Simulation summary

| Crystal | System | Functional | Bond length H-As (at the defect, 64-site cell, one k-point) [Å] | Net spin moment [μB] |
|---|---|---|---|---|
| CuAu-type In₀.₅Ga₀.₅As | vacancy on the In sublattice next to the H interstitial, In and Ga in alternate (001) planes (the real alloy is mostly random), charge -2, Cs symmetry | r2SCAN meta-GGA | 1.511 | 0 |